{"compound": "CsAg3Se2", "space_group": "P-3m1, No. 164", "method": "PBEsol", "remark": "without LO-TO splitting", "highest phonon wavenumber at q = 0 (without LO–TO splitting) [1/cm]": 271}
{"compound": "ordered MoAs0.5P0.5", "space_group": "Pmn21, No. 31", "method": "PBEsol", "remark": "without LO-TO splitting", "highest phonon wavenumber at q = 0 (without LO–TO splitting) [1/cm]": 398}
{"compound": "La2ZrScGe2", "space_group": "Immm, No. 71", "system": "8 GPa", "method": "r2SCAN", "remark": "without LO-TO splitting", "highest phonon wavenumber at q = 0 (without LO–TO splitting) [1/cm]": 268}
{"compound": "K2InCl5", "space_group": "C2, No. 5", "method": "CAM-B3LYP+SOC", "remark": "without LO-TO splitting", "highest phonon wavenumber at q = 0 (without LO–TO splitting) [1/cm]": 299}
{"compound": "Ta2NbSb", "space_group": "P42/mmc, No. 131", "method": "PBEsol", "remark": "without LO-TO splitting", "highest phonon wavenumber at q = 0 (without LO–TO splitting) [1/cm]": 262}
{"compound": "Sr2ZnNBi", "space_group": "P21/m, No. 11", "method": "r2SCAN", "remark": "without LO-TO splitting", "highest phonon wavenumber at q = 0 (without LO–TO splitting) [1/cm]": 612}
{"compound": "In3AlAs4", "space_group": "P3m1", "system": "+1.5% biaxial strain in the (0001) plane, other dimensions held", "method": "r2SCAN", "remark": "without LO-TO splitting", "highest phonon wavenumber at q = 0 (without LO–TO splitting) [1/cm]": 345}
{"compound": "ordered HgS0.25Se0.5Te0.25", "space_group": "P-4m2, No. 115", "method": "GAM", "remark": "without LO-TO splitting", "highest phonon wavenumber at q = 0 (without LO–TO splitting) [1/cm]": 191}
{"compound": "ZrPd3", "space_group": "Pm-3m", "system": "on the lattice of TiPd3", "method": "PBEsol", "remark": "without LO-TO splitting", "highest phonon wavenumber at q = 0 (without LO–TO splitting) [1/cm]": 245}
{"compound": "Hf2Zr2O", "space_group": "P-3m1, No. 164", "method": "PBEsol", "remark": "without LO-TO splitting", "highest phonon wavenumber at q = 0 (without LO–TO splitting) [1/cm]": 435}
{"compound": "YScIn2N4", "space_group": "P4/mmm, No. 123", "system": "(001) in-plane biaxial strain of +3.6%", "method": "PBEsol", "remark": "without LO-TO splitting", "highest phonon wavenumber at q = 0 (without LO–TO splitting) [1/cm]": 543}
{"compound": "Bi3AsSe6", "space_group": "R3m, No. 160", "system": "(0001) in-plane biaxial strain of +1%", "method": "rVV10", "remark": "without LO-TO splitting", "highest phonon wavenumber at q = 0 (without LO–TO splitting) [1/cm]": 186}